First-principles data

Task: estimate the r2SCAN meta-GGA result for a Fe-on-Ge substitution (Fe(Ge)) in Cu2ZnGeTe4 (I-4) (1/4 substitution).
Answer: net μ_spin per cell 4 μ_B and largest local magnetic moment (spin contribution) 3.523 μ_B

Q: What does HSE06 hybrid DFT give for CaY2Zn2 (P4/mbm) (remark: doubtful: it includes the strain energy of another functional's geometry)?
A: The formation energy from the elements is -0.21 eV atom⁻¹.

Task: estimate the HLE17 result for Br substituting for P in wurtzite BP (P63mc) (4.17% Br).
Answer: net μ_spin per cell 0.000 μ_B and largest local magnetic moment (spin contribution) 0.000 μ_B

Task: estimate the r2SCAN+D3(BJ) result for a sheet of orthorhombic SiAs2 (Pbam) (3 layers).
Answer: ionization potential (IP) 5.20 eV

Task: estimate the AM05 result for the (100) surface plane of TiNi2Cu (Pmmn) (8.3 Å slab).
Answer: DOS near EF (about ±0.2 eV) 0.654 states/eV per atom

Q: What does DFT (PBEsol) give for a neutral Pd vacancy (V(Pd)) in YRh2PdGa4 (R-3m) (supercell of 32 atoms)?
A: The DOS near EF (about ±0.4 eV) is 0.466 states/eV per atom.

Q: What does r2SCAN meta-GGA give for the (100) surface of CaRhIrSn2 (P4/nmm) (6.6 Å film)?
A: The DOS near EF (about ±0.2 eV) is 0.448 states/eV per atom.

Task: estimate the DFT (PBEsol) result for a Ga-on-B substitution (Ga(B)) (next to 1 B and 8 Fe) in Fe6B2Ge (Immm) (1/8 substitution).
Answer: a-axis length 6.656 Å, cell parameter along the b axis 6.961 Å, lattice parameter c 7.816 Å, average distance from the dopant site to its 9 nearest neighbors 2.288 Å and relative variation of the volume per atom 3.804 %

Q: What does DFT (PBEsol) give for the (11-20) surface plane of Fe3Co2Ni (P3m1) (7.3 Å slab) (remark: not the ground state)?
A: The WF is 4.23 eV.

Task: estimate the HSEsol result for the (11-20) surface plane of Mg2HgZnTe4 (P3m1) (6.7 Å slab).
Answer: conduction band minimum below the vacuum level 3.42 eV

Q: What does SevenNet-l3i5 (machine-learned potential) give for the (110) surface plane of Zr3Mn2Zn (P4/mmm) (6.8 Å slab)?
A: The surface energy is 1.33 J m-2.

Q: What does DFT-LDA give for HfNb7C6Si2 (P3m1) (remark: doubtful: it includes the strain energy of another functional's geometry)?
A: The formation energy from the elements is -0.66 eV atom⁻¹.

Q: What does DFT-LDA give for the (010) surface plane of Sr2N2Cl (C2/c) (4.1 Å slab)?
A: The DOS near EF (about ±0.2 eV) is 0.430 states/eV per atom.

Q: What does DFT (PBEsol) give for the (11-20) surface plane of Co3Ni2Ag (P-6m2) (5.1 Å slab)?
A: The DOS near EF (about ±0.2 eV) is 1.189 states/eV per atom, the degree of spin polarisation around EF is -70.90 % and the largest local magnetic moment (spin contribution) is 1.905 μ_B.

Task: estimate the DFT (PBEsol) result for V2MnCo9 (P4/mmm).
Answer: stiffness matrix element C13 192.8 GPa, stiffness matrix element C33 420.8 GPa, stiffness matrix element C44 218.2 GPa, largest local magnetic moment (spin contribution) 1.913 μ_B and isotropic Poisson ratio (VRH) 0.240

Task: estimate the MS0 result for I substituting for Se (site 3 of 3) in MoSSe (P3m1) (1 in 12) (remark: doubtful: it includes the strain energy of another functional's geometry).
Answer: substitution energy 1.94 eV

Task: estimate the DFT (PBEsol) result for a neutral Cu interstitial in vacancy-ordered double perovskite K2TiCl6 (Fm-3m) (36-atom cell).
Answer: net μ_spin per cell 1 μ_B and largest local magnetic moment (spin contribution) 0.246 μ_B

Q: What does r2SCAN meta-GGA give for Sr2SiF8 (C2/m)?
A: The cell volume per atom is 14.1 Å^3/atom.

Task: estimate the DFT (PBEsol) result for a neutral native Ag interstitial (Ag(i)) in AgBiOSe (P4/nmm) (32-atom supercell, referenced to the pure elements).
Answer: E_form 1.97 eV

Q: What does rev-vdW-DF2 give for neutral antisite Te on the S sublattice (Te(S)) (site 1 of 5) in Hf3ZrS5Te3 (P3m1) (48-atom supercell, referenced to the pure elements) (remark: doubtful: it includes the strain energy of another functional's geometry)?
A: The E_form is 1.48 eV.

Task: estimate the PET-OMat-S (machine-learned potential) result for InAl3As2Sb2 (Cm).
Answer: cell volume per atom 28.2 Å^3/atom

Task: estimate the DFT (PBEsol) result for a Cd-on-Ag substitution (Cd(Ag)) (4-fold site) in Ba2PdAg3Sb4 (P-4m2) (1/12 substitution).
Answer: substitution energy -0.01 eV

Task: estimate the BEEF-vdW result for the (10-10) surface of Ca2MgAg3 (P-3m1) (13.0 Å film) (remark: doubtful).
Answer: DOS near EF (about ±0.2 eV) 0.585 states/eV per atom

Task: estimate the PBEsol+DMFT result for a W-on-Mo substitution (W(Mo)) (site 2 of 2) in HfNb3Mo2N6 (P3m1) (1/8 substitution).
Answer: largest lasting magnetic moment of any d shell in the paramagnetic regime 0.180 μ_B and largest instantaneous d-electron local moment 1.683 μ_B